Simulation summary

Crystal, Space group, System, Method, Remark, Result
N-terminated rock-salt TaN(111) / Al-terminated θ-CuAl2(110) junction, -, "listed from the bottom up, matched at 7:3 surface cells, strained by up to 1.6%, each crystal's close-packed rows turned from the last one's by 17°", r2SCAN, this method missed its lab check; an idealized interface; a layer is distorted or partly rebuilt; counted to the lower form of the bare face, work of adhesion of CuAl2 on TaN 1.06 J/m2
wurtzite CdSe, P63mc, interstitial F, r2SCAN+rVV10 with HSE06 band edges, "a lower state may be missing; spin-orbit coupling matters here, and is left out", transition level ε(+1/-1) measured from the VBM 0.24 eV; transition level ε(+1/-1) measured down from the CBM 1.34 eV
bixbyite In2O3, -, "substitutional Sn on the In site next to a vacant O site, on the In site with 6 O neighbours at a mean 2.19 Å, net spin 1 μB at charge +2 and 0 μB at charge +1", HSE06, one charge is never the lowest (negative U); the pair isn't bound at some charges; the host also self-traps holes; such energies were too low in their lab check, "vertical transition energy for radiative hole capture, initial charge state +1 1.20 eV"
a-InZnO (In:Zn = 1:2), -, "O atom (bonded to 2 In and 2 Zn; 3.01 Å from the defect) at an O vacancy (charge 0; the missing O was bonded to 1 In and 3 Zn; nearest metals Zn at 1.7 Å, Zn at 1.8 Å, In at 2.2 Å, Zn at 2.7 Å and In at 3.0 Å)", r2SCAN, such values missed their lab check; a learned potential made the glass; it may ionize in a larger cell; includes a lasting rearrangement of the glass, NQCC C_Q for ¹⁷O 1.63 MHz; asymmetry ηQ of the quadrupole coupling tensor 0.13
amorphous Ga-Zn oxide (Ga:Zn = 1:1), -, "O atom (bonded to 2 Ga and 1 Zn; to 2 Ga and 2 Zn without the defect; 3.25 Å from the defect) at an O vacancy (charge 0; the missing O was bonded to 4 Zn; nearest metals Zn at 1.8 Å, Zn at 1.8 Å, Zn at 1.9 Å, Zn at 3.0 Å and Ga at 3.3 Å)", r2SCAN, such values missed their lab check; a learned potential made the glass, NQCC C_Q for ¹⁷O 3.28 MHz; asymmetry ηQ of the quadrupole coupling tensor 0.37
clean Rh(111), -, "C atom (in CH3Al; bonded to 3 H and Al) of the adsorbed product of the step AlMe2* → AlMe* + Me* (earlier: AlMe3 monomer dissociates at its bond to Me), coverage 1.01 per nm²", PBEsol ΔSCF on r2SCAN+rVV10 geometries, "its lab check passed, but had no case like this; the product may have lower forms", "C 1s BE (vs. EF, one-point calibration to experiment) 283.56 eV"
a-InGaO (In:Ga = 1:5), -, "Ga atom (bonded to 4 O at 1.80 to 1.92 Å), defect-free, quenched sample 8", r2SCAN with semicore states, such values missed their lab check; a learned potential made the glass, ⁷¹Ga QCC (C_Q) 21.1 MHz
wurtzite GaN, -, "substitutional Fe on the Ga site next to substitutional Mg on the Ga site, in its lowest form at each charge", HSE06, not checked against measurements, "charge-state -1 relaxation volume, Fermi level pinned to the valence band edge 3.9 Å^3; trace of the relaxation volume tensor for q = -1, EF at the CBM -2.2 Å^3; change in formation energy per unit tensile biaxial strain in the (001) plane for charge state -1 with the Fermi level at the valence band maximum -72 meV/%; dE^f/dε under [100] uniaxial tension, charge state -1, EF = EV -24 meV/%"
clean Ni(111), -, "ordered monolayer of the amine C18H39N (R-NH2 → RNH2*, R = octadecyl), 3.85 molecules per nm², 1 per cell", BEEF-vdW on rev-vdW-DF2 geometries, this kind of calculation missed its lab check; such changes were mostly too negative, work function difference (coated minus uncoated) -2.71 eV
amorphous oxide with a metal composition of In:Ga:Zn = 2:3:1, -, interstitial H (charge -1; with two electrons trapped on metals), r2SCAN, "not checked against measurements; a learned potential made the glass; without the cell's charged background, about 0.2 eV higher per unit of positive charge; with the core hole its sign may differ; some sites may ionize in a larger cell; some sites aren't minima in HSE06; some sites include a lasting rearrangement of the glass; most sites are probably less stable than at charge +1", "O 1s core-level shift ΔEB in the initial-state approximation, averaged over O within 4 Å of the defect excluding hydroxyl groups and referenced to those atoms without the defect (mean value for 34 sites) -0.07 eV; initial-state O 1s BE shift (avg. over non-OH O within 4 Å of the defect vs. same atoms without it, min. of 34 sites) -0.34 eV; initial-state O 1s core-level shift (CLS) in binding energy, averaged over non-OH O within a 4 Å radius of the defect versus the same atoms in the pristine host, highest among 34 defect sites 0.15 eV"
outward F diffusion at CoSi2(110) (Co/Si termination), -, "1.2 F atoms/nm², from its most stable site up to 2.15 Å deep to that on the surface", r2SCAN+rVV10 on rescaled rev-vdW-DF2 geometries, not checked against measurements, overall energy barrier without zero-point correction 0.24 eV
In vacancy close to the interface between Al2O3 and the cation-terminated (001) surface of In0.5Ga0.5As, -, "6.4 Å into the In0.5Ga0.5As from interface 2, the lower cation-terminated (001) face of In0.5Ga0.5As against Al2O3, at a site bonded to 4 As", r2SCAN, one site in one model; the same calculation in HSE06 missed its lab check, "spacing of the (q/q−1) and (q+1/q) charge transition levels, U_eff = ε(q/q−1) − ε(q+1/q), at q = -2 0.37 eV"
TiC, Fm-3m, Ta migration by the interstitial mechanism, r2SCAN, -, tantalum Bader net charge in the minimum-energy state 2.07 e; local magnetic moment on Ta in the most stable configuration 0 μ_B; ΔV_rel (ground state) 24.9 Å^3; shortest Ta-C distance in the lowest-energy state 2.17 Å
BPSG oxide with atomic ratios B/Si = 3/14 and P/Si = 2/14 (simulation cell Si28B6P4O75), -, "reaction B-O + HBr → B-Br + H-O of one molecule with one B-O bond, at one 1.38 Å bond picked as typical, with the attacked B bonded to 3 O, and the leaving O to 1 B and 1 P at an angle of 142° to the bond", rev-vdW-DF2 on r2SCAN+rVV10 geometries, the same calculation in r2SCAN+rVV10 missed its lab check on reaction energies; the glass is a bond-switching model, reaction energy relative to the gas-phase molecule and the pristine glass (negative = exothermic) 0.92 eV
gaseous Sc(OH)3, -, -, ωB97X-D3(BJ), a structure keeps a stray imaginary mode, permanent electric dipole moment (μ) 0.06 D
the reaction Si2Cl6* → 2 SiCl3* on Si-terminated C54-TiSi2(111) precovered with 3.7 CH3CH(CH3)O per nm², -, 1.36 nm² cell, RPBE//rev-vdW-DF2, "the barrier may be too high, as the path starts above the reactants' lowest state; the surface itself rearranges; the layer rearranges into a higher form than its reference, and a lower one may exist; only an estimate, as no saddle converged", TS energy vs. gas-phase reactant 3.28 eV
"hydroxylated bixbyite Y2O3(111), with 3.1 bridging OH per nm²", -, "reaction OH* + MeOH → OMe* + H2O (surface group's replacement), 1.94 nm² cell", rev-vdW-DF2//r2SCAN+rVV10, not checked against measurements, ΔE_ads of the pre-reaction complex (negative when bound) -1.06 eV
"aqueous conversion of [Mg(C2H4NO2)(OH)(H2O)3] (octahedral, singlet, ligand bound by 1 amine N and 1 carboxyl O) to [Mg(C2H4NO2)(OH)(H2O)4] (octahedral, singlet, ligand bound by 1 carboxyl O)", -, "balanced by liquid water; ligand, in any protonation state: glycinate", r2SCAN-D4/SMD//B3LYP-D4 with no outer waters, not checked against measurements, standard-state Gibbs free energy change (25 °C) 11.3 kJ mol⁻¹
an O vacancy holding one H in amorphous Ga-Sn-Zn oxide (Ga:Sn:Zn = 1:2:4), -, mean over sites, HSE06 (relaxed in HSE06), a learned potential made the glass; not checked against measurements, "lowest Eb, metal-bound H → OH, single hop, charge +1 1.40 eV; Ea,min of a single metal-to-metal H hop, q = +1 1.54 eV"
near-interface H interstitial at HfO2 on GaN(0001), -, "0.1 Å into the GaN from interface 2, the N face, (000-1), of GaN against HfO2, bonded to 1 N at charge +1, bonded to 3 Hf at charge -1", TASK, one site in one model; includes a wider rearrangement of the stack; not converged with the cell's size; the same calculation in HSE06 missed its lab check, Fermi level position above the GaN VBM where the stable charge state changes between +1 and -1 2.28 eV
AuAl2 intermetallic, "Fm-3m, cubic", "free-standing (111) nanofilm (thickness 3.12 nm), 27 atomic layers, both faces Al-terminated and cut 0.87 Å above the next Au layer", RPBE on rescaled r2SCAN geometries, -, density of states at the Fermi level 0.575 states/(eV atom)
gaseous MoClBr4, -, name: tetrabromochloromolybdenum, binary-encounter-Bethe (BEB) theory on G0W0 levels//ωB97X-D3(BJ), not checked against measurements, total ionisation cross section σ_ion for 70 eV electrons 25.8 Å²; total ionisation cross section σ_ion for 100 eV electrons 24.2 Å²; total ionisation cross section σ_ion for 200 eV electrons 18.2 Å²; total ionisation cross section σ_ion for 500 eV electrons 10.3 Å²; total ionisation cross section σ_ion for 1000 eV electrons 6.12 Å²
baddeleyite (ZrO2), -, "substitutional Cl on the O site next to substitutional Nb on the Zr site, charge -1, spin 1/2, on the O site with 3 Zr at a mean 2.09 Å, about C1 symmetry, nucleus: Nb with 6 O at 2.12 to 2.34 Å and 1 Cl at 2.39 Å, part of the defect and with the most spin", HSE06, not checked against measurements, nuclear quadrupole coupling constant for niobium-93 39.3 MHz; asymmetry of the EFG tensor 0.66
reaction Ru(acac)(CO)2* → Ru(CO)2* + acac* on Al/Ru-terminated RuAl(110), -, acac: acetylacetonate, r2SCAN+rVV10//rev-vdW-DF2, this method puts whole depositions too far uphill; the slab's lower magnetic state isn't used, ΔEr (each adsorbed species calculated separately) -0.55 eV